Calculated properties

Within MACE-MPA-0 (machine-learned potential), scandium(III) oxide (Sc2O3) in Fdd2 is found to have an E_form of -3.55 eV atom⁻¹. When Sc2O3 (cubic, Ia-3) is measured, the formation enthalpy is -1909 kJ/mol. Within GGA-PBE, NaAuTe4 in P2/c is found to have an E_form of -0.26 eV atom⁻¹. Within GGA-PBEsol, carborundum (SiC) in P6_3/mmc is found to have an E_form of 0.46 eV atom⁻¹. In the lab, SiC (3C, F-43m) shows a formation enthalpy of -64 kJ/mol. Ru5Si3 in P6_3/mcm was studied in PET-OMat-S (machine-learned potential), where its E_form equals -0.37 eV atom⁻¹. AgMnF3 in Pm-3m was studied in GGA-PBE (remark: not the ground state; doubtful: it includes the strain energy of another functional's geometry), where its E_form equals -1.74 eV atom⁻¹. PbGaCr6 in Pm-3 was studied in MACE-MPA-0 (machine-learned potential), where its E_form equals 0.31 eV atom⁻¹. Within PBE+D3, ZnHgSe2 in P3m1 (remark: doubtful: it includes the strain energy of another functional's geometry) is found to have an E_form of -0.43 eV atom⁻¹. Within PET-OMat-S (machine-learned potential), Cu4Co in R-3m is found to have an E_form of 0.06 eV atom⁻¹. ZnSnO2 in P2_1/m was studied in PBE+rVV10L (remark: doubtful: it includes the strain energy of another functional's geometry), where its E_form equals -1.25 eV atom⁻¹. Sc2Pb2Te5 in Cm was studied in GGA-PBE (remark: doubtful: it includes the strain energy of another functional's geometry), where its E_form equals -0.77 eV atom⁻¹. Within PBE+D3(BJ), ReMo3S8 in Pmm2 is found to have an E_form of -0.87 eV atom⁻¹. Within GGA-PBE, K4PCl in P-6m2 is found to have an E_form of -0.74 eV atom⁻¹.